DFT results

La3TiPd12 [#123], Hf-for-La substitution (site 1 of 2), substitution level 1/6 by WC => density of states within about 0.4 eV of the Fermi energy 0.261 states/eV per atom
Pd5AuSb [#123] by rMS-RPBEl => density of states within about 0.4 eV of the Fermi energy 0.569 states/eV per atom
InAl3Ga2PAs5 [#8] by r²SCAN => volume 23 Å³/atom
CaCu4Si3 [P4/mmm] by HSE06 => density of states within about 0.4 eV of the Fermi energy 0.292 states/eV per atom
KNiRhCl6 [#149], neutral missing Cl atom, cell size N_atoms = 27 by PBEsol => total spin moment m_s of the cell 5 μB, highest spin magnetic moment among all atomic sites 1.411 μB
enargite Cu3AsS4, Bi-for-As substitution, substitution level 1/4 by r²SCAN => energy of substitution 0.4 eV
CdGeN2, (010) film, about 14 Å thick (on the ordered crystal's own axes), with Hg for the outermost Cd by vdW-DF3-opt2 => electron affinity 5.2 eV
Sn2Sb2Te5 [#164], Bi-for-Sb substitution, substitution level 1/8 by r2SCAN+rVV10 => energy of substitution -0.3 eV